Calculated properties

Formula & Space group & Functional & Reflectance (450 nm) [%] & Reflectance (550 nm) [%] & Reflectance (633 nm) [%] & Reflectance (650 nm) [%] \\
\hline
WTcIr2 & Cmcm & r2SCAN meta-GGA & 61 & 57 & 55 & 55 \\
Ag2ScSi2 & I4/mmm & r2SCAN meta-GGA & 46 & 52 & 53 & 54 \\
PdMo2Ta3 & P4/mmm & r2SCAN meta-GGA & 56 & 62 & 62 & 61 \\
Al8Sc & I4/mmm & r2SCAN meta-GGA & 78 & 79 & 79 & 79 \\